Calculated properties

At the r2SCAN level, the (110) face of CdPdO₂ [Pmna, No. 53] (film thickness 3.5 Å) shows an E_vac − E_CBM of 4.77 eV.

According to PBEsol, the (010) face of Ge₅Si [Imm2, No. 44] (12.0 Å layer with hydrogen surface passivation) has an E_vac − E_CBM of 3.64 eV.

According to LDA, a (001) film of CaBr2 (about 11 Å thick, with Sr for the outermost Ca) has an E_vac − E_CBM of 2.31 eV.

At the PBE level, the (010) face of Al₂GaAs₃ [Imm2, No. 44] (film thickness 12.2 Å) shows an E_vac − E_CBM of 4.11 eV.